We ran LDA on AlB3Ga2P6 [Cm, no. 8] (remark: doubtful: it includes the strain energy of another functional's geometry) and found that its energy relative to the composition-weighted average of GaBP2 and AlBP2 in their R3m forms is 0.923 meV/atom.